Simulation summary

compound, symmetry, case, method, remark, result
orthorhombic ordered Hg0.5Zn0.5S(010), Pna2_1, 15.9 Å slab, DFT (r2SCAN), -, calculated lowest direct band-gap energy E_dir 1.530 eV
HgZn2Se2Te, P3m1, "neutral Se-on-Hg antisite, 24-atom cell, from the pure elements", hybrid DFT (HSE06), doubtful: it includes the strain energy of another functional's geometry, energy of formation 2.22 eV
MgLa14Bi, P4/mmm, "neutral La vacancy (site 3 of 5), 32-atom cell", DFT-PBEsol, -, mean density of states in a window of roughly ±0.4 eV centred on EF 1.414 states/eV per atom
cubic NbSeI(001), F-43m, 10.7 Å slab, PBEsol+DMFT, -, largest lasting magnetic moment of any d shell in the paramagnetic regime 0.082 Bohr magnetons; largest equal-time local magnetic moment of any d shell 1.650 Bohr magnetons
Nb6Al7, R-3m, -, SevenNet-l3i5 (machine-learned potential), -, formation energy -0.32 eV per atom
orthorhombic AgRh3NiPt4, Fmm2, -, PET-OMat-S (machine-learned potential), -, K0 207 GPa
cubic V6PtIn, Pm-3, "Au(Pt) defect, 1/4 substitution", DFT (r2SCAN), -, "length of lattice vector a 4.865 Å; doped-site bond distance d_avg, averaged over the 12 nearest neighbours 2.729 Å; change in average atomic volume 0.495 %"
tetragonal CsTl2NbTe4(100), I-42m, 12.3 Å slab, DFT (LDA), -, ionization potential 5.09 eV
tetragonal Hf5C4N(110), I4/m, 10.3 Å slab, DFT-PBEsol, -, mean density of states in a window of roughly ±0.2 eV centred on EF 0.161 states/eV per atom
Zr2Ti3N5, Immm, "(010) surface, 4.4 Å film", SG4, doubtful: it includes the strain energy of another functional's geometry, surface energy 1.57 J/m2
cubic Hf2Ru6C, Fm-3m, "Ru(Hf)[0] defect, relative to the pure elements, supercell of 36 atoms", DFT-PBEsol, -, energy of formation 1.78 eV
orthorhombic LiInS2(100), -, 13.8 Å slab, optB88-vdW, doubtful: it includes the strain energy of another functional's geometry, surface energy 0.66 J/m2